Computed values

GGA-PBEsol predicts that tetragonal Pd2AuZn3 (space group P4/mmm) (pressure: 10 GPa) has a volume of 13.5 Å³ per atom.

vdW-DF3-opt2 predicts that orthorhombic Pt4CuAgGa2 (space group Cmmm) has a volume of 14.7 Å³ per atom.

PET-OMAD-S (machine-learned potential) predicts that rhombohedral Mg3Hg4S5Se2 (space group R3m) has a volume of 25.1 Å³ per atom.

mBEEF predicts that rhombohedral SnHfO3 (space group R3m) (under biaxial strain of -1.5% in the (0001) plane) has a volume of 14.0 Å³ per atom.

r²SCAN predicts that trigonal TlGa3Al2P6 (space group P3m1) has a volume of 21.4 Å³ per atom.

HSE gives rhombohedral CaHg4S3Te2 (space group R3m) a volume of 30.7 Å³ per atom.

HSE predicts that monoclinic Ti2TaV3C4 (space group C2) has a volume of 11.3 Å³ per atom.

MACE-MPA-0 (machine-learned potential) gives orthorhombic Sr2IrRuFe2Si4 (space group C222) a volume of 17.8 Å³ per atom.